Compound; Symmetry; System; Method; Formation enthalpy [eV]
tetragonal HfIn2; P4/mmm; neutral v_Hf, 24-site supercell, μ_Hf at the Hf-rich limit; r²SCAN+D3(BJ); 1.58